SiO<sub>2</sub> (amorphous, ordinary density, from bond switching), reaction Si-O + HF → Si-F + H-O of one molecule with one Si-O bond, product structure from scission of a representative 1.62 Å bond in a 157° Si–O–Si bridge, target Si originally bound to 4 O, departing O to 2 Si; r²SCAN+rVV10 (remark: the glass is a bond-switching model); Si–O distance (attacked atom to leaving atom) 2.96 Å; Si–F_mol distance at the attacked Si 1.59 Å; F–H distance (F from the molecule, H the transferred atom) 3.32 Å; r(leaving O···transferred H) 0.97 Å
methyl-terminated OSG (SiCOH) with Me/Si ≈ 0.67 (Si<sub>27</sub>C<sub>18</sub>O<sub>45</sub>H<sub>54</sub> cell), reaction Si-O + HBr → Si-Br + H-O of one molecule with one Si-O bond, one 1.65 Å bond screened for a low transition-state energy, first shell of attacked Si: 3 O and 1 C, of leaving O: 2 Si at 127° from the bond, results at the product geometry; r²SCAN+rVV10 (remark: the glass is a bond-switching model); Si–O distance (attacked atom to leaving atom) 3.40 Å; Si–Br_mol distance at the attacked Si 2.25 Å; Br–H distance (Br from the molecule, H the transferred atom) 2.43 Å; r(leaving O···transferred H) 0.97 Å
SiO<sub>2</sub> (amorphous, Si:OH = 6:1, model formula Si<sub>36</sub>O<sub>75</sub>H<sub>6</sub>), reaction Si-O + HCl → Si-Cl + H-O of one molecule with one Si-O bond, in the transition-state structure for one 1.61 Å bond of the attacked SiO4 unit, selected for a low-energy TS, the leaving O bridging 2 Si at an angle of 140°; r²SCAN+rVV10 (remark: the glass is a bond-switching model; the highest of 2 saddles; a higher saddle may lie on the way); Si–O distance (attacked atom to leaving atom) 2.13 Å; Si–Cl_mol distance at the attacked Si 2.13 Å; Cl–H distance (Cl from the molecule, H the transferred atom) 2.54 Å; r(leaving O···transferred H) 0.97 Å
fluorosilicate glass (SiOF) with 7 atomic percent fluorine (model composition Si<sub>36</sub>F<sub>8</sub>O<sub>68</sub>), reaction Si-O + HF → Si-F + H-O of one molecule with one Si-O bond, product structure from scission of a representative 1.63 Å bond in a 130° Si–O–Si bridge, target Si originally bound to 4 O, departing O to 2 Si; r²SCAN+rVV10 (remark: the glass is a bond-switching model); Si–O distance (attacked atom to leaving atom) 2.89 Å; Si–F_mol distance at the attacked Si 1.59 Å; F–H distance (F from the molecule, H the transferred atom) 2.66 Å; r(leaving O···transferred H) 0.97 Å
amorphous phase of MgSiO<sub>3</sub>, reaction Si-O + H2O → Si-OH + H-O of one molecule with one Si-O bond, at one 1.61 Å bond picked as typical, with the attacked Si bonded to 4 O, and the leaving O to 1 Si and 3 Mg at angles of 82°, 99° and 113° to the bond, with the molecule beside it, before it reacts; r²SCAN+rVV10 (remark: a learned potential made the glass; other bonds change too); Si–O distance (attacked atom to leaving atom) 1.61 Å; Si–O_mol distance at the attacked Si 2.82 Å; O–H distance (O from the molecule, H the transferred atom) 0.98 Å; r(leaving O···transferred H) 3.79 Å
phosphosilicate glass with one P to eight Si (modelled as Si32P4O74), reaction Si-O + HCl → Si-Cl + H-O of one molecule with one Si-O bond, at one 1.62 Å bond picked as typical, with the attacked Si bonded to 4 O, and the leaving O to 2 Si at an angle of 141° to the bond, at the transition state; r²SCAN+rVV10 (remark: the glass is a bond-switching model; other bonds change too; the highest of 2 saddles); Si–O distance (attacked atom to leaving atom) 2.33 Å; Si–Cl_mol distance at the attacked Si 3.63 Å; Cl–H distance (Cl from the molecule, H the transferred atom) 1.72 Å; r(leaving O···transferred H) 1.07 Å
amorphous phase of HfSiO<sub>4</sub>, reaction Si-O + H2O → Si-OH + H-O of one molecule with one Si-O bond, at one 1.65 Å bond picked for a low transition state, with the attacked Si bonded to 4 O, and the leaving O to 1 Si and 2 Hf at angles of 102° and 127° to the bond, in the product; r²SCAN+rVV10 (remark: a learned potential made the glass; other bonds change too; the attacked bond doesn't fully break); Si–O distance (attacked atom to leaving atom) 1.86 Å; Si–O_mol distance at the attacked Si 1.77 Å; O–H distance (O from the molecule, H the transferred atom) 2.45 Å; r(leaving O···transferred H) 0.99 Å
amorphous phase of Zn<sub>2</sub>SiO<sub>4</sub>, reaction Si-O + HF → Si-F + H-O of one molecule with one Si-O bond, at one 1.65 Å bond picked for a low product, with the attacked Si bonded to 4 O, and the leaving O to 1 Si and 2 Zn at angles of 119° and 123° to the bond, in the product; r²SCAN+rVV10 (remark: a learned potential made the glass; other bonds change too; the molecule splits at another bond first); Si–O distance (attacked atom to leaving atom) 3.29 Å; Si–F_mol distance at the attacked Si 1.63 Å; F–H distance (F from the molecule, H the transferred atom) 3.07 Å; r(leaving O···transferred H) 0.97 Å
organosilicate glass (SiCOH) with CH3/Si = 1 (Si<sub>22</sub>C<sub>22</sub>O<sub>33</sub>H<sub>66</sub> model), reaction Si-O + HBr → Si-Br + H-O of one molecule with one Si-O bond, in the activated complex formed at one typical bond 1.63 Å long, with 3 O and 1 C around the attacked silicon and 2 Si around the outgoing oxygen at 133° to the bond; r²SCAN+rVV10 (remark: the glass is a bond-switching model); Si–O distance (attacked atom to leaving atom) 1.89 Å; Si–Br_mol distance at the attacked Si 2.65 Å; Br–H distance (Br from the molecule, H the transferred atom) 2.10 Å; r(leaving O···transferred H) 1.00 Å
amorphous Si-O-C network in which 9% of the atoms are C and none are H (model stoichiometry Si<sub>42</sub>C<sub>10</sub>O<sub>64</sub>), reaction Si-O + HF → Si-F + H-O of one molecule with one Si-O bond, product structure from scission of a representative 1.63 Å bond in a 134° Si–O–Si bridge, target Si originally bound to 4 O, departing O to 2 Si; r²SCAN+rVV10 (remark: the glass is a bond-switching model; the attacked bond doesn't fully break); Si–O distance (attacked atom to leaving atom) 2.06 Å; Si–F_mol distance at the attacked Si 1.63 Å; F–H distance (F from the molecule, H the transferred atom) 2.44 Å; r(leaving O···transferred H) 0.98 Å
carbon-doped oxide (SiCOH) with one CH3 for every three Si (amorphous Si<sub>30</sub>C<sub>10</sub>O<sub>55</sub>H<sub>30</sub> model), reaction Si-O + H2O → Si-OH + H-O of one molecule with one Si-O bond, at one 1.63 Å bond picked for a low product, with the attacked Si bonded to 3 O and 1 C, and the leaving O to 2 Si at an angle of 151° to the bond, with the molecule beside it, before it reacts; r²SCAN+rVV10 (remark: the glass is a bond-switching model); Si–O distance (attacked atom to leaving atom) 1.64 Å; Si–O_mol distance at the attacked Si 2.47 Å; O–H distance (O from the molecule, H the transferred atom) 0.97 Å; r(leaving O···transferred H) 2.52 Å
amorphous La2Si2O7, reaction Si-O + H2O → Si-OH + H-O of one molecule with one Si-O bond, at one 1.6 Å bond picked as typical, with the attacked Si bonded to 4 O, and the leaving O to 1 Si and 2 La at angles of 124° and 134° to the bond, in the product; r²SCAN+rVV10 (remark: a learned potential made the glass; other bonds change too); Si–O distance (attacked atom to leaving atom) 3.36 Å; Si–O_mol distance at the attacked Si 1.63 Å; O–H distance (O from the molecule, H the transferred atom) 2.69 Å; r(leaving O···transferred H) 0.99 Å
boron-doped amorphous silica (4 B per 15 Si, Si<sub>30</sub>B<sub>8</sub>O<sub>72</sub> supercell), reaction Si-O + HF → Si-F + H-O of one molecule with one Si-O bond, reactant geometry with the molecule by one typical bond, r(Si–O) = 1.61 Å, θ(Si–O–Si) = 148°, CN(attacked Si) = 4 O, CN(leaving O) = 2 Si; r²SCAN+rVV10 (remark: the glass is a bond-switching model); Si–O distance (attacked atom to leaving atom) 1.61 Å; Si–F_mol distance at the attacked Si 3.80 Å; F–H distance (F from the molecule, H the transferred atom) 0.95 Å; r(leaving O···transferred H) 4.38 Å
amorphous phase of Si<sub>2</sub>N<sub>2</sub>O, reaction Si-O + HCl → Si-Cl + H-O of one molecule with one Si-O bond, one typical bond, r = 1.64 Å, θ(Si–O–Si) = 126°, attacked Si with CN_O = 1 and CN_N = 3, leaving O with CN_Si = 2, result for the product; r²SCAN+rVV10 (remark: a learned potential made the glass; other bonds change too); Si–O distance (attacked atom to leaving atom) 3.69 Å; Si–Cl_mol distance at the attacked Si 2.12 Å; Cl–H distance (Cl from the molecule, H the transferred atom) 2.66 Å; r(leaving O···transferred H) 0.97 Å
amorphous phase of Si<sub>4</sub>O<sub>5</sub>N<sub>2</sub>, reaction Si-O + HF → Si-F + H-O of one molecule with one Si-O bond, pre-reaction complex at one representative 1.61 Å Si–O bond, attacked Si coordinated by 2 O and 2 N, leaving O by 2 Si, Si–O–Si angle 167°; r²SCAN+rVV10 (remark: a learned potential made the glass); Si–O distance (attacked atom to leaving atom) 1.62 Å; Si–F_mol distance at the attacked Si 2.74 Å; F–H distance (F from the molecule, H the transferred atom) 0.96 Å; r(leaving O···transferred H) 4.78 Å
Si<sub>28</sub>B<sub>6</sub>P<sub>4</sub>O<sub>75</sub> glass (a borophosphosilicate with Si, B and P in the atomic proportions 14:3:2), reaction Si-O + H2 → Si-H + H-O of one molecule with one Si-O bond, product structure from scission of a representative 1.61 Å bond in a 137° Si–O–Si bridge, target Si originally bound to 4 O, departing O to 2 Si; r²SCAN+rVV10 (remark: the glass is a bond-switching model); Si–O distance (attacked atom to leaving atom) 2.97 Å; d(Si–H) between the attacked atom and the attacking atom from the molecule 1.46 Å; attacking hydrogen–transferred hydrogen separation 3.42 Å; r(leaving O···transferred H) 0.97 Å
a-SiOCN (11 at.% H, Si<sub>40</sub>O<sub>40</sub>N<sub>18</sub>C<sub>10</sub>H<sub>14</sub> supercell), reaction Si-O + H2 → Si-H + H-O of one molecule with one Si-O bond, at one 1.63 Å bond picked as typical, with the attacked Si bonded to 2 O, 1 N and 1 C, and the leaving O to 2 Si at an angle of 126° to the bond, with the molecule beside it, before it reacts; r²SCAN+rVV10 (remark: the glass is a bond-switching model); Si–O distance (attacked atom to leaving atom) 1.63 Å; d(Si–H) between the attacked atom and the attacking atom from the molecule 4.03 Å; attacking hydrogen–transferred hydrogen separation 0.75 Å; r(leaving O···transferred H) 3.43 Å